[HSE] CuMg₂TeO₆ (P1): calculated direct gap E_g^dir = 3.85 eV, calculated fundamental gap including spin–orbit effects = 3.76 eV